We ran GGA-PBE on δ-tantalum nitride and found that its density of states within about 0.4 eV of the Fermi level is 0.397 states/eV per atom.
When Ba4Mg2In2Si3Ge (Fmm2, no. 42) (-0.5% uniaxial strain along [001]) is calculated with GGA-PBEsol, the density of states within about 0.4 eV of the Fermi level is 0.487 states/eV per atom, the energy relative to the unstrained cell is 0.213 meV/atom and the uniaxial stress, positive in tension is -0.429 GPa.
We ran r2SCAN meta-GGA on W2MoN3 (R32) (R32 order with 58% unlike pairs) and found that its density of states within about 0.4 eV of the Fermi level is 0.511 states/eV per atom.
When HfTi6N7 (C2/m, no. 12) (-0.8% uniaxial strain along [001]) is calculated with revPBE, the density of states within about 0.4 eV of the Fermi level is 0.402 states/eV per atom.
When Pa3Sb4 (I-43d, no. 220) (-0.5% uniaxial strain along [110]) is calculated with GGA-PBEsol, the density of states within about 0.4 eV of the Fermi level is 2.132 states/eV per atom, the energy relative to the unstrained cell is 0.224 meV/atom and the uniaxial stress, positive in tension is -0.606 GPa.
When Cu2SbBr (P3m1, no. 156) is calculated with PBE+D3, the density of states within about 0.4 eV of the Fermi level is 0.412 states/eV per atom.
We ran PBE+D3(BJ) on K4Bi3 (Cmcm, no. 63) and found that its density of states within about 0.4 eV of the Fermi level is 0.402 states/eV per atom.
We ran DFT-LDA on Sn2Mo2S7Se (Pm, no. 6) and found that its density of states within about 0.4 eV of the Fermi level is 0.362 states/eV per atom.
When AlB5N4P2 (P3m1, no. 156) is calculated with DFT-LDA (remark: doubtful), the density of states within about 0.4 eV of the Fermi level is 0.120 states/eV per atom.
We ran GFN1-xTB (tight binding) on Nb2WMoSe8 (Pmm2, no. 25) and found that its density of states within about 0.4 eV of the Fermi level is 0.603 states/eV per atom.
We ran GGA-PBE on ZrWMo2Se2Te6 (Pm, no. 6) and found that its density of states within about 0.4 eV of the Fermi level is 0.433 states/eV per atom.
When Ga4Al2N5P (P3m1, no. 156) is calculated with GGA-PBE, the density of states within about 0.4 eV of the Fermi level is 0.052 states/eV per atom.
When Ta3WO8 (P2/m, no. 10) is calculated with DFT-LDA, the density of states within about 0.4 eV of the Fermi level is 0.373 states/eV per atom.
We ran GGA-PBEsol on In6GaP5As2 (I4mm, no. 107) (remark: doubtful: the average over energy may be far from the value at the Fermi level itself, and can even change the other way) and found that its density of states within about 0.4 eV of the Fermi level is 0.439 states/eV per atom.
We ran GGA-PBEsol on Mo2Pt4NiSi5 (Pm) (-2% uniaxial strain along [001]) and found that its density of states within about 0.4 eV of the Fermi level is 0.477 states/eV per atom, its energy relative to the unstrained cell is 3.638 meV/atom and its uniaxial stress, positive in tension is -3.759 GPa.
We ran GGA-PBE on NbReP (Pnma, no. 62) and found that its density of states within about 0.4 eV of the Fermi level is 0.712 states/eV per atom.
We ran PBE+D3(BJ) on NbMoSn2S8 (Pmm2, no. 25) (+1.5% biaxial strain in the (010) plane) and found that its density of states within about 0.4 eV of the Fermi level is 0.428 states/eV per atom, its energy relative to the unstrained cell is 3.816 meV/atom and its mean in-plane stress, positive in tension is 2.118 GPa.
We ran GGA-PBEsol on LiMgZnMn3O8 (R3m) (-2.25% biaxial strain in the (0001) plane) and found that its density of states within about 0.4 eV of the Fermi level is 0.203 states/eV per atom, its spin polarisation near the Fermi level is -91.62 %, its largest spin moment on one atom is 2.174 μB, its energy relative to the unstrained cell is 10.89 meV/atom and its mean in-plane stress, positive in tension is -7.700 GPa.
We ran GGA-PBE on C14 Laves phase Fe2Ta and found that its density of states within about 0.4 eV of the Fermi level is 1.302 states/eV per atom, its spin polarisation near the Fermi level is -10.43 % and its largest spin moment on one atom is 1.348 μB.
We ran GGA-PBEsol on Zr10CrSb5 (I422, no. 97) and found that its density of states within about 0.4 eV of the Fermi level is 0.840 states/eV per atom.
We ran GGA-PBEsol on Hf2Zr3S10 (I4/mmm) and found that its density of states within about 0.4 eV of the Fermi level is 0.244 states/eV per atom.
When Cr2WHfN4 (P3m1, no. 156) (-3% biaxial strain in the (0001) plane, other dimensions held) is calculated with GGA-PBE (remark: doubtful), the density of states within about 0.4 eV of the Fermi level is 0.472 states/eV per atom.
We ran GGA-PBEsol on Ti2Ta2NbVC6 (Amm2, no. 38) (-4.5% uniaxial strain along [001], other dimensions held) and found that its density of states within about 0.4 eV of the Fermi level is 0.366 states/eV per atom, its energy relative to the unstrained cell is 50.76 meV/atom and its uniaxial stress, positive in tension is -37.98 GPa.
We ran PBE+D3(BJ) on InB5P6 (Amm2, no. 38) and found that its density of states within about 0.4 eV of the Fermi level is 0.099 states/eV per atom.